First-principles data

With r2SCAN ΔSCF on r2SCAN+rVV10 geometries, we obtain for a surface Hf atom (bonded to 3 O, 4 F and H; 2.1 Å below the adsorbate-free surface's top heavy atom) beside intact adsorbed SiH2(NHtBu)2 on fluorinated monoclinic HfO2(-111), with 18.3 F per nm² (coverage 0.76 per nm²) (remark: its lab check passed, but had no case like this; the surface is metastable, as it has a lower form; a bond of the surface opens; less sure for a transition metal in a compound) a Hf 4f7/2 core-level shift excluding final-state screening, relative to the same line of the substrate of 0.58 eV.